HSE gives Zn at the Sn position in rutile SnO₂ (charge -1, spin 1/2, about Cs symmetry, nucleus: Sn with 6 O at 1.99 to 2.16 Å, 2.16 Å from the atom with the most spin) (remark: the isotropic part lacks core polarization) a principal ¹¹⁹Sn hyperfine coupling constant of smallest magnitude of 106 MHz, an intermediate-magnitude principal value of the ¹¹⁹Sn hyperfine tensor of 111 MHz and a largest-magnitude ¹¹⁹Sn A-tensor principal component of 127 MHz.